DFT results

formula; system; method; remark; result
H-passivated GaN(0001) (2×2) surface with N adatoms; reaction NH2(g) + H* → NH3(g) (abstraction by a radical) at a surface N adatom, A = 1.05 nm² per surface cell; r2SCAN+rVV10; -; zero-point vibrational contribution to the energy of reaction, from isolated reactants to isolated products 0.10 eV
hydroxylated m-ZrO2(-111) with 4.5 bridging OH per nm²; "reaction O-Zr(NMe2)3* + O → O-Zr(NMe2)2(NMeCH2)* + OH (hydrogen abstraction by a radical; following O-H* + Zr(NMe2)4 → O-Zr(NMe2)3* + HNMe2; the grafted Zr is bonded to two O of the surface), in-plane supercell area of 1.33 nm²"; r2SCAN+rVV10; -; vibrational zero-point energy of the separated products relative to the separated reactants -0.13 eV
Si(100) 2×1 with both atoms of every dimer bearing one F; "etch step (*Si)2(*SiF)CF + F(g) → (*Si)2CF2 + *SiF• (F• breaking the C-Si dimer bond, from the C side; C in place of the reacting Si atom), surface area of 1.18 nm² per cell"; r2SCAN+rVV10; other bonds change too; ΔE_ZPE for the reaction, from isolated reactants to product 0.06 eV
amorphous GeSe; reaction Ge-Se + H2 → Ge-H + H-Se of one molecule with one Ge-Se bond, at one 2.48 Å bond picked for a low transition state, with the attacked Ge bonded to 2 Se and 2 Ge, and the leaving Se to 2 Ge at an angle of 86° to the bond; r2SCAN+rVV10; "a learned potential made the glass; other bonds change too"; ZPE-corrected minus uncorrected reaction energy (both measured from the free gas and the empty glass) 0.13 eV
amorphous InGaZnO4; reaction Zn-O + CH3OH → Zn-OCH3 + H-O of one molecule with one Zn-O bond, at one 1.95 Å bond picked as typical, with the attacked Zn bonded to 4 O, and the leaving O to 2 Zn and 2 In at angles of 93°, 93° and 127° to the bond; r2SCAN+rVV10; "a learned potential made the glass; other bonds change too; the molecule falls apart with no barrier; the attacked bond doesn't fully break; includes a lasting rearrangement of the glass"; ZPE-corrected minus uncorrected reaction energy (both measured from the free gas and the empty glass) 0.11 eV
non-crystalline Al2O3 bearing 7.2 fluorine atoms per nm²; etch step *AlF + *O + HF(g) + H2O(g) → *AlF-F + *O-H + H2O(g) (HF splitting its H-F bond over AlF and O, with H2O as the proton's relay), site of one Al bound at the start to F at 1.78 Å plus O at 1.80, 1.88, 1.88 and 1.88 Å, in a 1.11 nm² cell; r2SCAN+rVV10; "a surface atom is also pulled from its site; one patch of a glass that a learned potential made; one site of one small amorphous model; the surface is metastable, as it has a lower form"; vibrational zero-point energy of the separated products relative to that of the separated reactants 0.09 eV
chlorine-terminated m-HfO2(-111) with a Cl surface density of 9.2 nm⁻²; ligand transfer Cl* + HI → I* + HCl, which hands I to a top Hf atom (originally bonded to 4 O and 3 Cl), surface area of 1.31 nm² per cell; r2SCAN+rVV10; "a far lower form of the product probably exists; includes the strain of a crowded layer; the product has a lower form"; difference in zero-point vibrational energy between the separated products and the separated reactants 0.02 eV
α-cristobalite SiO2(101) slab with 4.9 single Si–OH groups per square nanometer of surface; "reaction O-SiH(NMe2)2* + OH → O-SiH(NMe2)(NMeCH2)* + H2O (hydrogen abstraction by a radical; following O-H* + SiH(NMe2)3 → O-SiH(NMe2)2* + HNMe2; the grafted Si is bonded to one O of the surface), in-plane supercell area of 1.63 nm²"; r2SCAN+rVV10; -; vibrational zero-point energy of the separated products relative to the separated reactants -0.05 eV
bare (111)B face of InAs reconstructed with 2×2 periodicity; reaction SiH4(g) → SiH3* + H* (dissociative adsorption) at two atoms of one trimer (bare As and bare As), A = 1.92 nm² per surface cell; r2SCAN+rVV10; other bonds change too; change in zero-point energy from the separated reactants to the product 0.03 eV
(100)-oriented Si0.5Ge0.5 with a 2×1 surface whose dimer atoms each carry one Cl; etch step (*Ge)(*Si)(*SiCl)GeCl + H(g) → (*Ge)(*Si)GeHCl + *SiCl• (H• breaking the Ge-Si dimer bond, from the Ge side), at a site with one Ge that starts bonded to Cl at 2.16, Si at 2.41, Si at 2.47 and Ge at 2.44 Å, whose 2.47 Å bond breaks, 1.22 nm² cell; r2SCAN+rVV10; one random arrangement of the alloy; ΔZPE_rxn (separated reactants → product) 0.19 eV
β-ZrF4(100) surface; ligand transfer F* + Al(C2H5)3 → C2H5* + AlF(C2H5)2, which hands C2H5 to a top Zr atom (originally bonded to 6 F), surface area of 1.54 nm² per cell; r2SCAN+rVV10; the product has a lower form; difference in zero-point vibrational energy between the separated products and the separated reactants -0.01 eV
Ga2O3 (amorphous); reaction Ga-O + HBr → Ga-Br + H-O of one molecule with one Ga-O bond, at a typical 2.01 Å bond making Ga–O–Ga angles of 107° and 131°, target Ga bonded to 6 O, leaving O to 3 Ga; r2SCAN+rVV10; "a learned potential made the glass; other bonds change too; the molecule falls apart with no barrier"; ZPE-corrected minus uncorrected reaction energy (both measured from the free gas and the empty glass) 0.18 eV